Zn2SSe (space group R3m) by PBEsol => volume per atom 20.8 Å³ per atom